HSE06 ΔSCF on r2SCAN+rVV10 geometries predicts that a surface Al atom (bonded to 5 O, and to S of the adsorbate; 1.6 Å below the adsorbate-free surface's top heavy atom) beside reacted H2S (split into SH (on Al) and H (on O)) on α-Al2O3(1-102) after hydroxylation, with 4.1 OH/nm² in terminal and 4.1 OH/nm² in bridging positions (coverage 0.82 × 10¹⁴ cm⁻²) (remark: its lab check passed, but had no case like this; other products may be lower) has an Al 2p3/2 CLS relative to the substrate component of 0.23 eV.
rev-vdW-DF2 gives Ir(CH2CHCH2)3* → Ir(CH2CHCH2)2* + CH2CHCH2* on CO-precovered Ir(111) (5.6 CO/nm²) (in-plane cell area 1.61 nm²) (remark: this method missed its lab check on clean surfaces' barriers; the barrier may be too high, as the path starts above the reactants' lowest state; any barrier to entering the layer is left out; no saddle was found on the path) an apparent barrier along the proposed path, referenced to the gas-phase reactant of -0.62 eV.
r²SCAN predicts that an O atom (bonded to 3 Ga; 3.93 Å from the defect) at interstitial H (charge +1; as a hydroxyl; nearest metals Ga at 2.4 Å, Ga at 2.4 Å, Ga at 2.8 Å, Zn at 2.9 Å and Ga at 3.0 Å) in gallium zinc oxide (amorphous, 5 Ga per 1 Zn) (remark: such values missed their lab check; a learned potential made the glass) has a C_Q (e²qQ/h) of ¹⁷O of 6.25 MHz and an electric field gradient asymmetry parameter of 0.23.
RPBE predicts that diffusion of the Mo vacancy along the coincidence interface of tetragonal MoSi2(110) with Si-terminated 3C-SiC(111) (surface cell ratio 4:9, misorientation 0.1°, ε1 = -2% and ε2 = -2.3% in SiC) (remark: the same calculation in r2SCAN missed its lab check; an idealized interface) has a ΔE_m ([-111]) of 3.39 eV, a migration barrier in the plane, perpendicular to [-111] of 3.39 eV, a lowest-direction migration energy relative to bulk of -1.94 eV and a migration barrier in the easiest direction minus the bulk's, plus the segregation energy of -3.35 eV.
DD-PBE0 on HSE06 geometries gives the S_O–N_O complex in m-hafnia (charge 0, spin 1/2, on the O site with 4 Hf at a mean 2.20 Å and the O site with 3 Hf at a mean 2.08 Å, about C1 symmetry, nucleus: S with 5 Hf at 2.43 to 3.07 Å, 1 N at 2.49 Å and 3 O at 2.62 to 2.72 Å, part of the defect, 2.49 Å from the atom with the most spin) (remark: this charge is never the stable one; the isotropic part lacks core polarization) an isotropic hyperfine parameter a for ³³S of 64.2 MHz and a uniaxial hyperfine constant (A∥ − a)/2 of sulfur-33 of 40.9 MHz.
r²SCAN predicts that a Zn atom (with a share of the trapped electrons; neighbours O at 2.01, 2.02 and 2.03 Å; nearest metal Zn at 2.56 Å; 1.86 Å from the defect) at an O vacancy with one H 3.7 Å away (charge -1; as H on metal; the missing O was bonded to 1 In and 2 Zn; the metals nearest to the vacant site are In at 1.7 Å, Zn at 1.8 Å, Zn at 1.9 Å, Zn at 2.5 Å and Zn at 3.2 Å) in low-density a-InGaZnO4 (ρ = 5.24 g/cm³) (remark: a learned potential made the glass; metals trap two of the electrons, and in HSE06 such forms are almost never as stable as charge +1) has a number of s electrons gained within the atom's sphere on introducing the defect of 0.05.
transition-state theory with Eckart tunneling on CCSD(T)//ωB97X-D3(BJ) predicts that the insertion reaction Si(CH3)4 + SiHCl → CH3SiHClSi(CH3)2CH3 in the gas phase (remark: the same calculation in ωB97M-V missed its lab check on rates; may be far slower at low pressure) has a log10 k_HPL at 100 °C (k in cm³/molecule/s) of -25.3, a log10 k_HPL at 200 °C (k in cm³/molecule/s) of -23.0, a log10 k_HPL at 300 °C (k in cm³/molecule/s) of -21.5 and a log10 k_HPL at 400 °C (k in cm³/molecule/s) of -20.4.
r2SCAN+rVV10 predicts that antipolar orthorhombic (Pbca) HfO2 with Al on 12.5% of the cation sites and compensating vacancies on 3.12% of the O sites (clamped to the polar phase's (001) plane at -2% biaxial strain, in its own lowest orientation, one quasi-random Hf28Al4O62 cell) (remark: not checked against measurements; a more distorted form of the stress-free polar phase is lower) has an energy above the polar Pca2_1 film of -26.4 meV per formula unit.
HSE06 (partly with r2SCAN force constants) + T-matrix gives C on In's site in zinc-blende InP (F-43m) (charge -1, C relaxed off the site) (remark: not checked against measurements; the defect's scattering is probably a little low; a charged defect's resonance can depend on the cell's size; rough, as its electronic state depends on the k-points) a first (lowest) phonon-scattering resonance frequency, from phase shifts, whether sharp or broad of 3.1 THz.
HISS + transition-state theory with a kT/h prefactor gives a Si dangling bond (backed by three Si, a centre of the Pb family) near the interface of HfO2/SiO2/Si(110) (0.6 Å into the Si from interface 4, the lower (110) face of Si against SiO2, total charge 0, reaction: Si• + H2 → Si-H + H) (remark: one path at one site in one model; the released atom ends up bonded, not free; the same calculation in HSE06 missed its lab check) a log10(k_f/s⁻¹) with zero-point energy correction at 125 °C of -0.2, a log10(k_f/s⁻¹) with zero-point energy correction at 400 °C of 5.4, a log10(k_rev/s⁻¹) with zero-point energy correction at 125 °C of -0.4 and a log10(k_rev/s⁻¹) with zero-point energy correction at 400 °C of 5.3.
harmonic transition-state theory on rev-vdW-DF2 predicts that the elementary step CH3CH2I* → CH2CH2I* + H* on CO-covered Mo(110) with 10.7 preadsorbed CO per nm² (in-plane cell area 1.12 nm²) (remark: this method missed its lab check on clean surfaces' barriers; the barrier may be too high, as the path starts above the reactants' lowest state; further bonds break past the saddle) has a log10 k_f(200 °C) in s⁻¹ of 1.5, a log10 k_f(300 °C) in s⁻¹ of 3.4, a log10 k_f(400 °C) in s⁻¹ of 4.7, a log10 of the reverse rate constant in s⁻¹ at 300 °C, per site at unit coverages of 11.1 and a common logarithm of the reaction probability per surface collision from the gas phase at 300 °C, layer blocking not included of -10.3.
r²SCAN predicts that H_i in a-In-Si-Zn-O (In:Si:Zn = 3:1:2) (model 4 (145 atoms/cell), Fermi level at E_C, reservoir ½H2) (remark: a learned potential made the glass; the activation energy is too high, to judge by measurements on In-Ga-Zn oxides) has a sum of the lowest formation energy and the long-range migration barrier, charge +1 of 0.10 eV.